AlAg2Au5(100) slab (Pbam), 11.2 Å film
functional: PET-OMAD-S (machine-learned potential)
γ_surf: 1.15 J m⁻²

CdMg2Te3(010) slab (Cc), 13.7 Å film
functional: HSE06
γ_surf: 0.29 J m⁻²

Ti3Te4 (C2/m), (110) surface, 7.1 Å film
functional: r2SCAN+SOC
remark: doubtful: it includes the strain energy of another functional's geometry
γ_surf: 0.68 J m⁻²

Cu2AuPd2(001) slab (C2/m), 8.6 Å film
functional: EAM (force field)
γ_surf: 1.79 J m⁻²

HfCu2Ba2S5(010) slab (C2/m), 3.9 Å film
functional: PET-MAD-S 1.6 (machine-learned potential)
γ_surf: 0.50 J m⁻²

HgAg2GeSe2Te2(110) slab (Fmm2), 12.3 Å film
functional: r2SCAN+rVV10
remark: doubtful: the cells may differ in a second way, such as a distortion that only some of them made, so their differences needn't come from the stated change
γ_surf: 0.46 J m⁻²

Cu5Rh(010) slab (C2/m), 3.6 Å film
functional: PET-OMat-S (machine-learned potential)
γ_surf: 1.71 J m⁻²

Ba2N2At(010) slab (C2/c), 8.8 Å film
functional: r²SCAN
γ_surf: 0.41 J m⁻²

ZrSc3(0001) slab (P63/mmc), 5.1 Å film
functional: r2SCAN+D3(BJ)-ATM
γ_surf: 1.49 J m⁻²

Fe3MnHf4(110) slab (P4/mmm), 8.8 Å film
functional: GGA-PBEsol
γ_surf: 2.46 J m⁻²

HfTe(11-20) slab (P-6m2), 11.1 Å film
functional: LDA
remark: doubtful: it includes the strain energy of another functional's geometry
γ_surf: 1.30 J m⁻²

ZnHg2O3(100) slab (Cmc21), 5.3 Å film
functional: GGA-PBEsol
γ_surf: 0.47 J m⁻²

Au5Ba(10-10) slab (P6/mmm), 16.0 Å film
functional: r2SCAN+rVV10
remark: doubtful: it includes the strain energy of another functional's geometry
γ_surf: 1.20 J m⁻²

GaRh2CaSi(100) slab (P4/nmm), 6.2 Å film
functional: HSE06
remark: doubtful: it includes the strain energy of another functional's geometry
γ_surf: 1.39 J m⁻²

AlAg2(010) slab (Cm), 8.7 Å film
functional: LDA
remark: doubtful: it includes the strain energy of another functional's geometry
γ_surf: 1.42 J m⁻²

Nb4W2Mo3 (P-3m1), (11-20) surface, 4.5 Å film
functional: GGA-PBEsol
γ_surf: 2.95 J m⁻²